Simulation summary

PBEsol gives the band of the Si-O stretch of O bonded to Hf and Si (mixed with the Hf-O stretch of O bonded to Hf and Si; one mode per cell) at the reacting site before the step O-HfCl2(OH)* + H2O → O-HfCl(OH)2* + HCl (earlier: HfCl4 binds at O-H and loses Cl as HCl, then H2O replaces the grafted group's Cl with OH, releasing HCl) on α-cristobalite SiO$_{2}$(101) slab bearing 4.9 single silanols (≡Si-OH) per square nanometer of surface (in-plane cell area of 1.6 nm²) (remark: such values missed their lab check in r2SCAN+rVV10) a harmonic vibrational frequency of 977 cm⁻¹.